Calculated properties

[PET-OMat-S (machine-learned potential)] zinc-blende ZnS, under biaxial strain of +1% in the (111) plane, other dimensions fixed: energy difference ΔE with respect to the unstrained lattice = 2.158 meV atom⁻¹, mean biaxial stress (tension positive) = 1.648 GPa
[DFT-LDA] SnSi3 in R3m, rhombohedral, under biaxial strain of +4.5% in the (0001) plane, other dimensions fixed: energy difference ΔE with respect to the unstrained lattice = 48.66 meV atom⁻¹, mean biaxial stress (tension positive) = 6.785 GPa
[MACE-MPA-0 (machine-learned potential)] Ga5AlP6 in P3m1, trigonal, +1% [1-100] uniaxial strain, lateral dimensions fixed: energy difference ΔE with respect to the unstrained lattice = 0.894 meV atom⁻¹, longitudinal stress in uniaxial tension (+) or compression (−) = 1.365 GPa
[DFT (PBE)] Ga6AlP2As5 in Cm, monoclinic, uniaxial [100] strain of -0.5%: energy difference ΔE with respect to the unstrained lattice = 0.171 meV atom⁻¹, longitudinal stress in uniaxial tension (+) or compression (−) = -0.417 GPa
[PET-OMat-S (machine-learned potential)] B20 manganese silicide, (001)-plane biaxial strain: -0.75%: energy difference ΔE with respect to the unstrained lattice = 1.503 meV atom⁻¹, mean biaxial stress (tension positive) = -2.778 GPa
[MACE-MPA-0 (machine-learned potential)] BaSnP2O8 in C2/m, -3% uniaxial strain along [010]: energy difference ΔE with respect to the unstrained lattice = 6.091 meV atom⁻¹, longitudinal stress in uniaxial tension (+) or compression (−) = -4.342 GPa
[r2SCAN meta-GGA] CsKBr2 in P-3m1, trigonal, under biaxial strain of +1.5% in the (0001) plane, other dimensions fixed: energy difference ΔE with respect to the unstrained lattice = 1.378 meV atom⁻¹, mean biaxial stress (tension positive) = 0.403 GPa
[PET-MAD-S 1.6 (machine-learned potential)] Ca3La3Sn2 in Pmmm, -4.5% biaxial strain in the (001) plane: energy difference ΔE with respect to the unstrained lattice = 32.63 meV atom⁻¹, mean biaxial stress (tension positive) = -4.082 GPa
[DFT (PBEsol)] Ba2TiSnO6 in P4mm, +3% uniaxial strain along [110]: energy difference ΔE with respect to the unstrained lattice = 7.880 meV atom⁻¹, longitudinal stress in uniaxial tension (+) or compression (−) = 6.190 GPa
[PET-OMat-S (machine-learned potential)] Hf6CN5 in P-3m1, trigonal, uniaxial [1-100] strain of -0.5%: energy difference ΔE with respect to the unstrained lattice = 0.301 meV atom⁻¹, longitudinal stress in uniaxial tension (+) or compression (−) = -1.665 GPa
[DFT (PBE)] Hg4SSeTe2 in P3m1, trigonal, uniaxial [0001] strain of +1.6%: energy difference ΔE with respect to the unstrained lattice = 1.326 meV atom⁻¹, longitudinal stress in uniaxial tension (+) or compression (−) = 0.827 GPa
[SevenNet-0 (machine-learned potential)] TaNbO5 in Pmn21, orthorhombic, under biaxial strain of +3% in the (001) plane, other dimensions fixed: energy difference ΔE with respect to the unstrained lattice = 23.02 meV atom⁻¹, mean biaxial stress (tension positive) = 7.643 GPa